Calculated properties

| Crystal | Space group | Case | Theory | Remark | Result |
|---|---|---|---|---|---|
| free-standing HfO2 slab (parent phase: polar orthorhombic Pca21, orientation: (111), cation layers: 5) | - | c-axis polarization, per 45 Å² cell: 1 extra Cl⁻ on the positive side, 1 extra H⁺ on the negative side | PBEsol on r2SCAN+rVV10 geometries | not checked against measurements; sensitive to the arrangement of H | vacuum level at the polarization's positive face minus that at its negative face 1.34 eV |
| reaction Ta(NH3)Cp(CO)* → TaCp(CO)* + NH3* on N-terminated ε-TaN(10-11) | - | - | r2SCAN+rVV10//rev-vdW-DF2 | this method puts whole depositions too far uphill | reaction energy (each species adsorbed separately) -0.94 eV |
| •N=Si2 center near the Si3N4 interface with polar Al0.25Ga0.75N surfaces | - | 3.3 Å into the amorphous Si3N4 from interface 2, the N face, (000-1), of Al0.25Ga0.75N against Si3N4, total charge 0, reaction: N• + H2 → N-H + H | LC-ωPBE | one path at one site in one model; the released atom ends up bonded, not free; an end point may not be fully relaxed; not checked against measurements | reaction energy from separated reactants to separated products -0.04 eV |
| hexagonal La2O3 | P-3m1 | Al on La's site, charge -1, spin 1/2, about Cs symmetry, nucleus: La with 7 O at 2.34 to 2.77 Å, 4.09 Å from the atom with the most spin, mean of 2 alike | DD-PBE0 on HSE06 geometries | the cell is far too small for this state | net spin on the atom (in its Voronoi cell) 0.004 electrons |
| an isolated pair of neutral He and Na atoms | - | lowest electronic state found, relative to the separate atoms | scalar-relativistic CCSD(T) | not checked against measurements | interaction energy (1.2 Å apart) 4.355 eV; interaction energy (1.3 Å apart) 2.869 eV; interaction energy (1.4 Å apart) 1.924 eV; interaction energy (1.5 Å apart) 1.322 eV; interaction energy (1.6 Å apart) 0.938 eV; interaction energy (1.8 Å apart) 0.528 eV |
| bond-breaking attack by two HF on the Si–C bond of the low-k SiOCH model cluster SiF3–CH3 in water | - | explicit solvation by 3 extra waters, 1 molar etchant in preassociated form, associative channel | ωB97M-V/SMD//B3LYP-D4 | this method missed its lab check | Gibbs energy of the reactant complex relative to the separated reactants (25 °C) 29.1 kJ/mol; Gibbs energy of the first transition state relative to the separated reactants (Si-F forms and H transfer, 25 °C) 44.8 kJ/mol; Gibbs energy of the intermediate relative to the separated reactants (adduct, 25 °C) 35.4 kJ/mol; Gibbs energy of the second transition state relative to the separated reactants (Si-F forms, Si-C breaks and H transfer, 25 °C) 141.2 kJ/mol; Gibbs energy of the product complex relative to the separated reactants (25 °C) -89.2 kJ/mol |
| OH-terminated amorphous SiO2 (4.1 OH nm⁻²) | - | band of the antisymmetric deformation of CH3 bonded to Si (4 modes per cell) at the reacting site after the step O-H* + O-SiMe2(NMe2)* → (O)2SiMe2* + HNMe2 (earlier: SiMe2(NMe2)2 binds at O-H and loses NMe2 as HNMe2), 1.5 nm² surface cell | rev-vdW-DF2 | such values missed their lab check in r2SCAN+rVV10; one small patch, and a learned potential made the glass; the product may have lower forms | harmonic wavenumber (intensity-weighted mean) 1405 cm-1 |
| GaAs | - | C–vacancy complex (C_{As}–v_{As}), charge +2, atom: Ga with 1 C at 1.98 Å and 2 As at 2.46 Å, 2.0 Å from the defect | HSE06 ΔSCF on r2SCAN geometries | such values missed their lab check, which had only other elements; one k-point can split like atoms by about 0.3 eV | core-level Ga 2p binding-energy shift (relative to the perfect crystal) 0.91 eV |
| single Pd atom on suspended graphene with a hexavacancy (one C6 ring missing) whose 6 rim atoms are each saturated with one F | - | - | r2SCAN+rVV10 | this method missed its lab check | binding energy (at its deepest site, against the free atom, positive if bound) 1.83 eV; energy relative to the free atom (at the transition state for passing through) 0.15 eV; energy relative to bulk Pd (at its deepest site) 2.61 eV; energy relative to bulk Pd (at the transition state for passing through) 4.59 eV; energy relative to an adatom on the pristine sheet (at its deepest site) -0.31 eV; energy relative to an adatom on the pristine sheet (at the transition state for passing through) 1.67 eV |
| single S_Ir defect on a site 2.2 Å under the stepped (211) surface of Ir | - | - | rev-vdW-DF2 | metastable, as the impurity lies over 1 eV lower away from the site | height of S above the clean surface's top atoms -1.87 Å; displacement of S from the lattice site 0.68 Å; distance from S to the nearest Ir 2.25 Å; Bader charge of S -0.02 e; largest displacement of a host atom 0.20 Å |
| bare Ru(0001) slab | - | reaction HfCl4 → HfCl3* + Cl* at a full inhibitor layer of butanethiol (bound by BuSH → C4H9S* + ½ H2; 5.7 per nm²), surface cell area 1.57 nm² | rev-vdW-DF2//r2SCAN+rVV10 | not checked against measurements; the inhibitors move aside, over an unknown barrier; the top may be a constrained point on the way into the layer | transition-state energy (relative to the separated reactants) 1.96 eV; shift of the transition-state energy by the inhibitor (inhibited less uninhibited surface, each at its best site) 4.29 eV |
| reaction in which the F⁻ anion in water splits the Si–N bond of Si(NH2)-NH at one vertex of a Si4(NH)6 cage mimicking silicon nitride (all other vertices bearing H) | - | plus 3 explicit H2O, etchant conc. 1 M, proceeding associatively | r2SCAN-D4/SMD//B3LYP-D4 | this method missed its lab check | Gibbs energy of the reactant complex relative to the separated reactants (25 °C) 21.6 kJ/mol; Gibbs energy of the first transition state relative to the separated reactants (Si-F forms, 25 °C) 50.0 kJ/mol; Gibbs energy of the first intermediate relative to the separated reactants (adduct, 25 °C) 29.4 kJ/mol; Gibbs energy of the second transition state relative to the separated reactants (H transfer, 25 °C) 37.2 kJ/mol; Gibbs energy of the second intermediate relative to the separated reactants (adduct, 25 °C) 32.8 kJ/mol; Gibbs energy of the third intermediate relative to the separated reactants (adduct, 25 °C) 30.4 kJ/mol |